First-principles data

We ran r2SCAN+rVV10 on substitutional Ga on the Pt site (next to 8 Al, 1 Cu, 4 Ni and 1 Pt) in Pt2Ni3CuAl6 [#8] (1-in-6 replacement) and found that its density of states within about 0.4 eV of the Fermi energy is 0.264 states/eV per atom.
We ran r2SCAN meta-GGA on a neutral missing Sn atom in Zn2SnSe4 [#111] (simulation box of 28 atoms) and found that its mean outward displacement of first-shell atoms from the defect site is -0.690 Å and its largest host-atom relaxation distance is 0.985 Å.
When neutral H at an interstitial site in ScRuRh2B [#123] (simulation box of 30 atoms) is calculated with r2SCAN meta-GGA, the largest host-atom relaxation distance is 0.110 Å.
When the (11-20) surface plane of ordered ZnS0.75Te0.25 [#160] (7.8 Å thick) is calculated with DFT (PBEsol), the electron affinity χ is 3.6 eV.
When the (1 0 1) surface plane of Sr2Cu [#140] (10.3 Å thick) is calculated with HISS, the theoretical energy band gap is 0.0 eV.
When the (1 1 0) surface plane of Sb3Te2Se2 [#12] (12.2 Å thick) is calculated with HSE06 hybrid DFT (remark: doubtful: it includes the strain energy of another functional's geometry), the E_surf is 0.1 J/m².
When substitutional Sc on the Ta site in Ba2LaTaO6 [#148] (1-in-4 replacement) is calculated with DFT (PBEsol), the total spin magnetic moment of the cell is 2 μ_B and the maximum local spin moment is 0.238 μ_B.
When substitutional S on the O site (6-fold site) in Li7TaO6 [#146] (1-in-24 replacement) is calculated with r2SCAN meta-GGA, the substitution energy is 3.3 eV.